compound & space group & system & method & formation energy [eV per atom] \\
\hline
orthorhombic SrAg₂ & Imma, No. 74 & - & r2SCAN meta-GGA & -0.3 \\
monoclinic KSbS₂ & C2/c, No. 15 & - & r2SCAN+rVV10 & -0.9 \\
tetragonal Cs₂OsONI₅ & I4mm, No. 107 & - & r2SCAN+rVV10 & -0.9 \\
Li2FeNiH6 & Fm-3m & no spin & r2SCAN meta-GGA & -0.1 \\